{"compound": "gaseous MoBr(CO)", "system": "name: bromo(carbonyl)molybdenum", "method": "ωB97M-V//ωB97X-D3(BJ)", "remark": "not checked against measurements", "VIE [eV]": 8.25, "adiabatic ionization energy [eV]": 7.89, "vertical electron affinity (VEA) [eV]": 1.11, "EA_adiab [eV]": 1.39, "anion vertical detachment energy [eV]": 1.73}
{"compound": "the reaction SiN(CH3)2* + H* → HN(CH3)2* + Si* on Si-terminated C54-TiSi2(111)", "method": "harmonic transition-state theory on rev-vdW-DF2", "remark": "this method missed its lab check on barriers; the saddle is only one stage's, and another may be higher; DFT didn't follow the whole path", "log10 of the site-normalized forward rate constant in s⁻¹ at unit coverages, 200 °C": 1.6, "log10 of the site-normalized forward rate constant in s⁻¹ at unit coverages, 300 °C": 3.5, "log10 of the site-normalized forward rate constant in s⁻¹ at unit coverages, 400 °C": 4.9}